## bare (111) facet of bixbyite-structured In2O3, ligand transfer O* + SiF4 → O-SiF3* + F*, which hands F to a top In atom (originally bonded to 5 O), surface area of 1.78 nm² per cell
r²SCAN+rVV10 results
remark: the saddle covers only a later part of the step
r(F-In) at the TS, bond formed: 2.16 angstrom
r(Si-O) at the TS, bond formed: 1.63 angstrom
silicon-fluorine distance in the transition-state geometry, for the bond that breaks: 2.54 angstrom
lower limit of the imaginary vibrational frequency at the transition state: 69 cm^-1

## Ni(111) with a terrace Br density of 1.2 per nm², etch step *Ni + *Br → NiBr(g) (the Ni is an adatom, and takes Br from the terrace), surface area of 0.83 nm² per cell
transition-state theory on rev-vdW-DF2//r²SCAN+rVV10 results
remark: not checked against measurements; the products lie above the transition state
log10 of the barrier-crossing rate constant in s⁻¹ at 25 °C: 10.0
log10 of the barrier-crossing rate constant in s⁻¹ at 250 °C: 11.2
log10 of the barrier-crossing rate constant in s⁻¹ at 600 °C: 11.9

## 3C-carborundum (F-43m, #216), copper replacing silicon, charge state -1, 2 unpaired electrons, free-carrier scattering neglected
HSE06 (partly with r²SCAN force constants) + T-matrix and Boltzmann transport results
remark: the same calculation in r2SCAN missed its lab check on dopants that give free carriers; the defect's scattering is probably a little low; leaves out scattering by the defect's spin or reorientation; may not be converged in the phonon mesh; rough, as it's largely extrapolated to long waves; rough, as its electronic state depends on the k-points
κ_lat(300 K) at a defect concentration of 1×10²¹ cm⁻³: 42.1 W/m·K

## cleavage of the Sn–O bond by H3PO4 in water for the Sn(OH)3-OSn(OH)3 cluster model of SnO2, 1 further explicit water, etchant at 1 mol/L, an alternative to the lowest path found, a path on which the metal first binds the new group
ωB97M-V/C-PCM//B3LYP-D4 results
remark: this method missed its lab check; the metal has fewer neighbors than in many solids, so may react far more easily than its film; the metal may hold too few waters; ωB97M-V's barriers on metals are below measured ones; forms with a further bridge, which can be much lower, were left out
Gibbs energy of activation at 25 °C taken as the largest increase from the reactants or any preceding minimum: 71.0 kJ mol⁻¹

## molybdenum (Im-3m, #229), ordered alloy with Sb substituting for 1 of 16 Mo atoms, Mo15Sb cell in Pm-3m, no net charge
GGA-PBEsol results
average cell edge a reduced to the host unit cell: 3.147 angstrom

## w-aluminium nitride, nickel replacing aluminum, charge +1, spin 1, about C3v symmetry, nucleus: Al with 4 N at 1.89 Å, 5.03 Å from the atom with the most spin
DD-PBE0 on HSE06 geometries results
remark: may be spin-contaminated; the isotropic part lacks core polarization
a_iso(²⁷Al): -1.52 MHz
axial part b of the aluminum-27 hyperfine interaction (A∥ = A_iso + 2b): 0.04 MHz

## alpha-aluminum(III) oxide, rhenium replacing aluminum, charge -1, spin 1/2, about C1 symmetry, nucleus: O with 3 Al at 1.79 to 1.94 Å and 1 Re at 2.08 Å, 2.08 Å from the atom with the most spin
r²SCAN on HSE06 geometries results
CQ(¹⁷O): 2.58 MHz
Voronoi atomic spin population ρ: 0.051 electrons

## aqueous cleavage of the Si-As bond of SiH2(OH)-AsH2 (a cluster model of arsenic-doped silicon) by acid hydrolysis with H3O⁺, 3 added explicit waters, c(etchant) = 1 mol/L, along the associative path
r²SCAN-D4/SMD//B3LYP-D4 results
remark: this method missed its lab check; probably too high, as the hydronium must stay beside the bond
Gibbs energy of activation at 25 °C taken as the largest increase from the reactants or any preceding minimum: 72.8 kJ mol⁻¹
log10 of the reaction rate per bond in 1/s from the Eyring equation at 25 °C with 1 M etchant: 0.0

## SiO2(101) (α-cristobalite, 4.9 single silanols/nm²), those unreacted O-H bonds that were held in place (4 per cell) around the step O-HfBr3* + NH3 → O-HfBr2(NH2)* + HBr (earlier: HfBr4 binds at O-H and loses Br as HBr), in-plane cell area of 1.6 nm²
finite-field PBEsol results
remark: not checked against measurements; another conformer than in r2SCAN+rVV10; each bond is taken as a local mode
total IR int. of their str. modes (before step, out-of-plane E-field): 197 km/mol

## zinc-blende aluminium arsenide (F-43m, #216), vacancy-assisted diffusion of substitutional indium on aluminum sites, path: the lowest for long-range travel, charge -3
GGA-PBEsol results
remark: not checked against measurements
activation barrier for hopping: 1.69 eV

## the gas-phase dissociative electron attachment e⁻ + SeMe(OSiMe3) → Se(OSiMe3) + CH3⁻
r²SCAN-D4//ωB97X-D3(BJ) results
remark: not checked against measurements
minimum energy thermochemically required for the reaction at 0 K: 2.51 eV

## non-crystalline In–Ga–Zn oxide with [In]:[Ga]:[Zn] = 2:1:2, O atom (bonded to 2 In and 1 Zn at 1.91 to 2.15 Å), non-defective cell, melt-quench realization 7
r²SCAN with semicore states results
remark: such values missed their lab check; a learned potential made the glass
¹⁷O C_Q: -5.18 MHz